We ran MN12-SX on ordered Zn0.2Cd0.8Se0.4S0.6 (C2, No. 5) and found that its E_onset (α = 10 μm⁻¹) is 3.305 eV, its reflectance R at λ = 589 nm is 20.08 %, its index of refraction at 589 nm is 2.590, its extinction coefficient k at 589 nm is 0.274, its index of refraction at 193 nm is 2.511 and its extinction coefficient k at 193 nm is 1.834.

When Ga substituting for B in Nb2RuB2 (P4/mnc) (1 in 16) is calculated with r²SCAN+SOC (remark: doubtful: it includes the strain energy of another functional's geometry), the substitution energy is 1.95 eV.

When the SnCo2U2 (100) surface (P4/mbm, No. 127) (10.8 Å thick) is calculated with r2SCAN (remark: doubtful: it includes the strain energy of another functional's geometry), the surface energy σ is 1.56 J/m^2.

We ran HSE06 on the SnCuRhTi (110) surface (F-43m, No. 216) (6.6 Å thick) and found that its calculated bandgap is 0.00 eV.

We ran PBEsol on neutral antisite Sb on the Ru sublattice (SbRu) in Ru4NdSb12 (Im-3, No. 204) (supercell size: 34 atoms) and found that its mean radial displacement of the defect's first coordination shell (positive outward) is 0.256 Å and its displacement d_max of the most displaced host atom is 0.271 Å.

When a Rh dopant on an In site (RhIn) in cubic InN (on 1 of 16 sublattice sites) is calculated with PBEsol, the substitution energy is 3.11 eV.

When InPd3 (Fmmm, No. 69) is calculated with PET-OMAD-S (machine-learned potential), the bulk elastic modulus is 162 GPa.

When the IrBa (11-20) surface (R-3m, No. 166) (6.5 Å thick) is calculated with HSEsol, the work function φ is 2.29 eV.

When the (100) surface of K2NaNbSe4 (I-42m) (15.9 Å film) is calculated with HISS (remark: doubtful: the cells may differ in a second way, such as a distortion that only some of them made, so their differences needn't come from the stated change), the calculated lowest direct bandgap is 2.808 eV.

When the (0001) surface of Ba2Ca7 (P-31m) (9.7 Å film) is calculated with r2SCAN, the electronic density of states near the Fermi level (within about 0.2 eV) is 1.714 states/eV per atom.

We ran HSE06 on a neutral Li-site vacancy (VLi) (site 1 of 2) in ThCaLi2Te4 (P2/m, No. 10) (supercell size: 32 atoms) and found that its calculated widest DOS gap near the Fermi level EF is 1.549 eV and its calculated E_LUMO − E_HOMO is 0.000 eV.

When Ir4YGe6 (I-42m, No. 121) is calculated with PET-OMat-S (machine-learned potential) (remark: without LO-TO splitting), the top zone-centre optical mode is 280 cm^-1.